PET-OMat-S (machine-learned potential) predicts that a Sn_{Ge} center in ZrPtGe in P63mc, no. 186 (1 in every 12 substituted) has a substitution energy of 0.5 eV.

DFT-PBEsol predicts that a Cu_{Zn} center (site 4 of 5) in MgZn5S4Se2 in Cm, no. 8 (1 in every 10 substituted) has a substitution energy of 1.6 eV.

DFT-HSE06 gives Cl substituting for O (2-fold site) in Ba3CaGe2O8 in P-3m1 (1 in 16) a substitution energy of 3.6 eV.

vdW-DF3-opt2 gives Bi substituting for Ge (site 2 of 9) in Sn2Ge9Si5 in Cm (1 in 27) (remark: doubtful: it includes the strain energy of another functional's geometry) a substitution energy of 1.5 eV.

DFT-PBEsol predicts that Nb substituting for V (site 2 of 3) in V5Pd in C2/m (1 in 20) has a substitution energy of 0.3 eV.

DFT-HSE06 gives Zn substituting for Fe in Co2FeAl in Fm-3m (1 in 8) (remark: doubtful: it includes the strain energy of another functional's geometry) a substitution energy of 1.6 eV.

DFT-r2SCAN predicts that La substituting for K in KNbO3 in Pm (1 in 6) (remark: doubtful: it includes the strain energy of another functional's geometry) has a substitution energy of -3.4 eV.

DFT (LDA) gives a Sb_{Y} center in 2H-YCuO2 (1 in every 8 substituted) (remark: doubtful: it includes the strain energy of another functional's geometry) a substitution energy of 6.7 eV.

DFT (LDA) gives a Zn_{Ga} center (site 4 of 4) in Ga2S3 in Cm, no. 8 (1 in every 12 substituted) (remark: doubtful: it includes the strain energy of another functional's geometry) a substitution energy of 0.4 eV.

BEEF-vdW gives a Nb_{V} center in tetragonal VIr (1 in every 16 substituted) a substitution energy of 0.0 eV.

DFT-r2SCAN predicts that a Zr_{Nb} center in NbAu2 in I4/mmm, no. 139 (1 in every 9 substituted) has a substitution energy of -1.1 eV.

DFT-r2SCAN predicts that Au substituting for Rh (4-fold site) in La2Rh3PtP4 in C222 (1 in 9) (remark: doubtful: it includes the strain energy of another functional's geometry) has a substitution energy of 0.7 eV.

DFT-HSE06 gives an Al_{Si} center in Y2Cu3Si in Pmm2, no. 25 (1 in every 4 substituted) a substitution energy of 0.4 eV.

DFT-r2SCAN gives a Se_{Sb} center in BaMg2Sb2 in C2/c, no. 15 (1 in every 16 substituted) (remark: doubtful: it includes the strain energy of another functional's geometry) a substitution energy of -0.4 eV.

DFT-r2SCAN predicts that an Ag_{Al} center in tetragonal Pt3Al in P4/mbm, no. 127 (1 in every 8 substituted) (remark: doubtful) has a substitution energy of 3.4 eV.

DFT (LDA) predicts that a Se_{C} center (5-fold site) in rhombohedral Al4C3 in R-3m, no. 166 (1 in every 27 substituted) (remark: doubtful: it includes the strain energy of another functional's geometry) has a substitution energy of 2.8 eV.

PET-OMat-S (machine-learned potential) gives a K_{Ba} center in BaTaSe3 in P63/mmc, no. 194 (1 in every 6 substituted) a substitution energy of 1.3 eV.

DFT-r2SCAN predicts that Cu substituting for Ni (next to 8 Ni and 5 Si) in IrNi3Si2 in Pmc21 (1 in 12) has a substitution energy of 0.6 eV.

DFT-HSE06 predicts that an Ag_{In} center (site 1 of 2) in bixbyite In2O3 in Ia-3, no. 206 (1 in every 16 substituted) (remark: doubtful: it includes the strain energy of another functional's geometry) has a substitution energy of 5.5 eV.

DFT-HSE06 gives a Mg_{Ti} center in CaTi2O4 in Cmcm, no. 63 (1 in every 12 substituted) a substitution energy of -0.3 eV.

MACE-MPA-0 (machine-learned potential) predicts that a Si_{C} center (site 2 of 2) in TiNbC in R3m, no. 160 (1 in every 8 substituted) has a substitution energy of 2.7 eV.

DFT-HSE06 predicts that an Au_{Hg} center in K2HgGeI6 in R3, no. 146 (1 in every 4 substituted) (remark: doubtful: it includes the strain energy of another functional's geometry) has a substitution energy of 1.6 eV.

DFT-r2SCAN predicts that a Ga_{Al} center (site 2 of 5) in Ti2NbAl9 in C2/m, no. 12 (1 in every 27 substituted) has a substitution energy of 0.1 eV.

DFT-PBEsol predicts that a Zn_{Ga} center (site 1 of 5) in Ga5AlP3As3 in P3m1, no. 156 (1 in every 15 substituted) has a substitution energy of 0.7 eV.

MS1 predicts that a W_{Mo} center in Zr6MoAg in C2/m, no. 12 (1 in every 4 substituted) (remark: doubtful: it includes the strain energy of another functional's geometry) has a substitution energy of 0.4 eV.

DFT-PBEsol predicts that Co substituting for Zn (6-fold site) in Ti3Zn3N in Fd-3m (1 in 12) has a substitution energy of 0.1 eV.

DFT-r2SCAN gives a Bi_{Sn} center in Ba4CaAl5Sn in P-6m2, no. 187 (1 in every 4 substituted) (remark: doubtful) a substitution energy of -0.7 eV.

DFT-r2SCAN gives C substituting for N in a sheet of HfNAt (1 in 8) a substitution energy of 3.7 eV.

PET-OMat-S (machine-learned potential) predicts that a Cd_{Ga} center (next to 12 Fe and 2 Ga) in Fe13Ga3 in Amm2, no. 38 (1 in every 6 substituted) has a substitution energy of 1.8 eV.

vdW-DF-cx gives a Pd_{Sb} center (site 2 of 3) in SbTe in P-3m1, no. 164 (1 in every 24 substituted) (remark: doubtful: it includes the strain energy of another functional's geometry) a substitution energy of 0.1 eV.

DFT-HSE06 predicts that Hf substituting for Ta (site 3 of 3) in Ta5Mo in C2/m (1 in 20) has a substitution energy of 0.5 eV.

DFT-PBEsol predicts that an Y_{V} center in D022 VAl3 (1 in every 9 substituted) has a substitution energy of 0.9 eV.